{"compound": "tetragonal ScZr₄N₄", "space_group": "No. 87", "system": "O_{N}, substituted fraction x = 1/16", "method": "DFT-HSE06", "energy of substitution [eV]": -1.30}
{"compound": "orthorhombic ScInN₂", "space_group": "No. 26", "system": "Ti_{Sc}, substituted fraction x = 1/8", "method": "DFT-r2SCAN", "energy of substitution [eV]": 1.03}
{"compound": "scheelite-type BaWO4", "space_group": "I41/a", "system": "Bi substituting for W, 1 in 4", "method": "r2SCAN+rVV10", "energy of substitution [eV]": 9.31}
{"compound": "GdFeO3-type YVO₃", "system": "P_{O} (5-fold site), substituted fraction x = 1/24", "method": "DFT-r2SCAN", "energy of substitution [eV]": 6.83}
{"compound": "rhombohedral Y₂PtAl₆Ge₄", "space_group": "No. 166", "system": "Zn_{Ge} (7-fold site), substituted fraction x = 1/16", "method": "DFT-HSE06", "remark": "doubtful: it includes the strain energy of another functional's geometry", "energy of substitution [eV]": 1.08}
{"compound": "rhombohedral Sb₄SeTe₅", "space_group": "No. 160", "system": "S_{Se}, substituted fraction x = 1/4", "method": "r2SCAN+D3(BJ)", "energy of substitution [eV]": 0.06}
{"compound": "orthorhombic SiGe", "space_group": "No. 58", "system": "As_{Ge}, substituted fraction x = 1/16", "method": "DFT-PBEsol", "energy of substitution [eV]": 0.56}
{"compound": "orthorhombic CuGe₃As₄", "space_group": "No. 31", "system": "P_{As} (site 1 of 3), substituted fraction x = 1/16", "method": "DFT-PBEsol", "energy of substitution [eV]": -0.17}
{"compound": "C40 CrSi₂", "space_group": "No. 180", "system": "Cd_{Si}, substituted fraction x = 1/18", "method": "DFT-PBEsol", "remark": "doubtful", "energy of substitution [eV]": 3.02}
{"compound": "hexagonal LaCo₃CuC", "space_group": "No. 191", "system": "P_{C}, substituted fraction x = 1/6", "method": "DFT-r2SCAN", "energy of substitution [eV]": -1.02}
{"compound": "Sc6ZrS8", "space_group": "Fm-3m", "system": "Cl substituting for S (6-fold site), 1 in 32", "method": "DFT-r2SCAN", "remark": "doubtful", "energy of substitution [eV]": 1.32}
{"compound": "tetragonal Nb₄Mo₅", "space_group": "No. 139", "system": "vanadium substituting for Nb, substituted fraction x = 1/12", "method": "PET-OMAD-S (machine-learned potential)", "energy of substitution [eV]": 0.07}
{"compound": "Ba2BiNbO6", "space_group": "C2/m", "system": "Sn substituting for Bi, 1 in 4", "method": "DFT-r2SCAN", "energy of substitution [eV]": 0.01}
{"compound": "rhombohedral Ta₄Mo₃", "space_group": "No. 160", "system": "W_{Mo} (next to 1 Mo and 7 Ta), substituted fraction x = 1/12", "method": "PET-OMAD-S (machine-learned potential)", "energy of substitution [eV]": 0.18}
{"compound": "Sn3Si5", "space_group": "Pm", "system": "Er substituting for Sn (site 1 of 3), 1 in 12", "method": "DFT-r2SCAN", "remark": "doubtful: it includes the strain energy of another functional's geometry", "energy of substitution [eV]": 0.70}
{"compound": "HgZn3Se3Te", "space_group": "P3m1", "system": "Br substituting for Te, 1 in 4", "method": "DFT-r2SCAN", "energy of substitution [eV]": -0.36}
{"compound": "cubic Ag₄SnBi", "space_group": "No. 216", "system": "Sb_{Bi}, substituted fraction x = 1/4", "method": "DFT-PBEsol", "energy of substitution [eV]": 0.19}
{"compound": "triclinic Pt₁₀GeSi₄", "space_group": "No. 2", "system": "Sn_{Si} (site 2 of 2), substituted fraction x = 1/8", "method": "MACE-MPA-0 (machine-learned potential)", "remark": "doubtful", "energy of substitution [eV]": 1.36}
{"compound": "In3GaN4", "space_group": "P-4m2", "system": "Pb substituting for Ga, 1 in 8", "method": "MACE-MPA-0 (machine-learned potential)", "energy of substitution [eV]": 2.45}
{"compound": "monoclinic In₈P₃As₂Sb₃", "space_group": "No. 8", "system": "Si_{P} (site 1 of 3), substituted fraction x = 1/9", "method": "DFT-r2SCAN", "remark": "doubtful", "energy of substitution [eV]": 1.24}
{"compound": "monoclinic Ba₂In₂O₅", "space_group": "No. 12", "system": "Pb_{In}, substituted fraction x = 1/8", "method": "DFT-PBEsol", "energy of substitution [eV]": 1.86}
{"compound": "La2Ru3Ni", "space_group": "R-3m", "system": "Sr substituting for La, 1 in 8", "method": "DFT-PBEsol", "energy of substitution [eV]": 1.32}
{"compound": "monoclinic Ba₂CaPt₇Al₂", "space_group": "No. 12", "system": "Ga_{Al}, substituted fraction x = 1/6", "method": "DFT-PBEsol", "energy of substitution [eV]": 0.55}
{"compound": "tetragonal Y₅NiSe₄", "space_group": "No. 87", "system": "S_{Se}, substituted fraction x = 1/12", "method": "PET-OMat-S (machine-learned potential)", "energy of substitution [eV]": -0.36}
{"compound": "orthorhombic YSc₂N₃", "space_group": "No. 59", "system": "Hf_{Sc} (site 1 of 2), substituted fraction x = 1/8", "method": "OFR2", "remark": "doubtful: it includes the strain energy of another functional's geometry", "energy of substitution [eV]": -0.55}
{"compound": "trigonal TiPdGe", "space_group": "No. 157", "system": "Nb_{Pd}, substituted fraction x = 1/9", "method": "DFT-r2SCAN", "energy of substitution [eV]": 0.33}
{"compound": "monoclinic BaCu₆SeTe₆", "space_group": "No. 3", "system": "Sb_{Te} (site 2 of 4), substituted fraction x = 1/12", "method": "BEEF-vdW", "remark": "doubtful: it includes the strain energy of another functional's geometry", "energy of substitution [eV]": 0.73}
{"compound": "beta-MoB₂", "space_group": "No. 166", "system": "Se_{B} (site 1 of 2), substituted fraction x = 1/16", "method": "OFR2", "remark": "doubtful: it includes the strain energy of another functional's geometry", "energy of substitution [eV]": 3.26}
{"compound": "rhombohedral ScRu₂CoGa₄", "space_group": "No. 166", "system": "Ir_{Co}, substituted fraction x = 1/4", "method": "DFT-r2SCAN", "energy of substitution [eV]": -0.65}
{"compound": "cubic Ti₆Rh₇Al₁₆", "space_group": "No. 225", "system": "Cd_{Al} (9-fold site), substituted fraction x = 1/16", "method": "MACE-MPA-0 (machine-learned potential)", "energy of substitution [eV]": 1.89}
{"compound": "zircon ScVO₄", "system": "W_{V}, substituted fraction x = 1/6", "method": "DFT-r2SCAN", "remark": "doubtful", "energy of substitution [eV]": 2.43}
{"compound": "cubic MgHfCu₄", "space_group": "No. 216", "system": "Pt_{Cu}, substituted fraction x = 1/16", "method": "SevenNet-l3i5 (machine-learned potential)", "energy of substitution [eV]": -1.52}